## Fe3Si [Fm-3m], manganese at the iron position (Mn_Fe) (next to 4 Fe and 4 Si), doped with 16.7% manganese
DFT (PBEsol) results
DOS within ~0.4 eV of EF: 0.927 states/eV per atom
spin polarisation of the electronic states near the Fermi level: 33.63 %
total spin magnetic moment of the cell: 7.024 Bohr magnetons
largest atomic spin magnetic moment: 2.360 Bohr magnetons

## In4GaAs4Sb [Imm2], neutral gallium-on-indium antisite defect (Ga_In) (site 1 of 4), 30-atom supercell, referenced to the pure elements
PET-OMat-S+D3(BJ) (machine-learned potential) results
defect formation energy: -0.18 eV

## Au2SbF8 [C2/m]
SCAN+rVV10 results
DOS within ~0.4 eV of EF: 0.059 states/eV per atom

## NbWCr2 [P4/mmm], neutral W vacancy, 32-atom cell
DFT (r2SCAN) results
DOS within ~0.4 eV of EF: 0.876 states/eV per atom

## In3Al4P6As [Cm], lead at the aluminum position (Pb_Al) (site 3 of 4), 1 of 12 replaced
hybrid DFT (HSE06) results
calculated largest Eg near the Fermi energy: 1.343 eV
calculated E_gap (HOMO-LUMO): 0.000 eV

## YCd2SbO6 [R3], phosphorus at the antimony position (P_Sb), 1 of 4 replaced
vdW-DF3-opt1 results
remark: doubtful: it includes the strain energy of another functional's geometry
substitution energy: -0.82 eV

## LaRuSi2 [P21/m], (010) surface, 4.1 Å film
DFT (r2SCAN) results
surface energy per unit area: 1.36 J/m2

## Sc3Ru2Co [C2/m], molybdenum at the ruthenium position (Mo_Ru), 1 of 8 replaced
r2SCAN+rVV10 results
remark: doubtful: it includes the strain energy of another functional's geometry
substitution energy: 2.28 eV

## K2NaScF6 [I4/m], (100) surface, 8.9 Å film
hybrid DFT (HSE06) results
calculated min. direct gap: 6.779 eV

## hexagonal NbSi2, (0001) facet, 13.1-Å-thick slab
DFT (PBEsol) results
surface energy per unit area: 2.52 J/m2

## AuAgSb [F-43m], (110) surface, 4.5 Å film
DFT (r2SCAN) results
remark: doubtful
E_vac − EF: 4.76 eV

## Sn2Pt3S3Se7 [P3m1], indium at the tin position (In_Sn) (next to 6 Se), 1 of 6 replaced
TM results
DOS within ~0.4 eV of EF: 0.197 states/eV per atom

## La2YLu3O9 [P3m1], Sc substituting for Lu (site 2 of 3), 1 in 9
hybrid DFT (HSE06) results
calculated largest Eg near the Fermi energy: 5.457 eV
calculated E_gap (HOMO-LUMO): 5.457 eV

## LiSbS [P2_1/m], (010) facet, 19.6-Å-thick slab
DFT (r2SCAN) results
average nearest-neighbor distance: 2.433 angstrom
film thickness (nucleus to nucleus): 17.66 angstrom
minimum atomic pair distance r_min: 2.389 angstrom

## Be3Zn2CdSe3Te3 [P31m]
DFT (PBEsol) results
density ρ: 5.339 g/cm3
average nearest-neighbor distance: 2.347 angstrom
a: 6.951 angstrom
c-axis lattice parameter: 6.615 angstrom
average distance from Cd to its 4 nearest neighbors: 2.658 angstrom
average distance from Zn to its 4 nearest neighbors: 2.478 angstrom

## NbPd [C2/m], (100) facet, 13.6-Å-thick slab
DFT (LDA) results
E_vac − EF: 4.67 eV

## InGa3Al2As6 [Pm], neutral As-on-Ga antisite (site 1 of 3), 48-atom cell
hybrid DFT (HSE06) results
calculated largest Eg near the Fermi energy: 0.798 eV
calculated E_gap (HOMO-LUMO): 0.798 eV

## HfTaS2Se2 [Cm], 2D sheet, 2 ML
rVV10 results
remark: doubtful
E_vac − EF: 5.36 eV

## Ca2Au8Sn [P-1], neutral Ca interstitial, 33-atom cell
hybrid DFT (HSE06) results
remark: doubtful: the cell, or its vacuum, may be too small for this result
DOS within ~0.4 eV of EF: 0.249 states/eV per atom

## TiIr2 [Cmmm]
vdW-DF results
DOS within ~0.2 eV of EF: 0.658 states/eV per atom

## RhNi3Si2 [Pmc21]
HISS results
calculated bandgap energy: 0.00 eV

## ScGa2AlN4 [Amm2], Se substituting for N (next to 1 Al, 2 Ga and 1 Sc), 1 in 16
r2SCAN+rVV10 results
calculated largest Eg near the Fermi energy: 2.227 eV
calculated E_gap (HOMO-LUMO): 0.000 eV

## TaNb2 [I4/mmm], (001) facet, 4.9-Å-thick slab
MS-PBEl results
remark: doubtful: it includes the strain energy of another functional's geometry
surface energy per unit area: 2.33 J/m2

## Hf3Zr4CN6 [P1], neutral vacancy on the hafnium sublattice (V_Hf) (site 1 of 3), 28-atom supercell, referenced to the pure elements
DFT (r2SCAN) results
defect formation energy: 2.33 eV

## CaScCu2Ga2 [P-3m1], (11-20) facet, 8.6-Å-thick slab
hybrid DFT (HSE06) results
remark: doubtful: it includes the strain energy of another functional's geometry
surface energy per unit area: 1.41 J/m2

## 4Ha-TaSe2, niobium at the tantalum position (Nb_Ta) (site 1 of 3), 1 of 12 replaced
DFT (r2SCAN) results
DOS within ~0.4 eV of EF: 0.645 states/eV per atom

## ZrMoSe4, 2D sheet
hybrid DFT (HSE06) results
ionisation energy: 6.27 eV

## MnFe4Ni [Amm2], (010) surface, 4.2 Å film
MEAM (force field) results
surface energy per unit area: 2.23 J/m2

## Hf2ZrTaS8 [P2/m], niobium at the hafnium position (Nb_Hf) (site 1 of 2), 1 of 4 replaced
rev-vdW-DF2 results
remark: doubtful: it includes the strain energy of another functional's geometry
substitution energy: 1.89 eV

## Co2NiAl [R3m], zinc at the aluminum position (Zn_Al) (next to 6 Al and 6 Co), doped with 25% zinc
optPBE-vdW results
DOS within ~0.4 eV of EF: 1.046 states/eV per atom
spin polarisation of the electronic states near the Fermi level: -44.36 %
total spin magnetic moment of the cell: 12.08 Bohr magnetons
largest atomic spin magnetic moment: 1.647 Bohr magnetons

## Zr5N2 [P-1], neutral vacancy on the nitrogen sublattice (V_N), supercell size: 28 atoms, chemical potential limit: N-rich
hybrid DFT (HSE06) results
remark: doubtful: it includes the strain energy of another functional's geometry
defect formation energy: 4.02 eV

## TiNiAg [I4mm], (110) facet, 6.7-Å-thick slab
DFT (LDA) results
calculated bandgap energy: 0.00 eV